compound  case  functional  remark  shortest Ru-Ru bond distance [Å]  longest Ru-Ru bond distance [Å]  bond length between surface Ru and adsorbate Cl [Å]
clean Ru(0001)  surface Ru atom (bonded to 9 Ru, and to Cl of the adsorbate; level with the adsorbate-free surface's top heavy atom; one of 3 alike) beside the adsorbed product of the step HfCl4 → HfCl3* + Cl*, at a coverage of 0.99/nm²  r2SCAN+rVV10  the product may have lower forms  2.59  2.73  2.47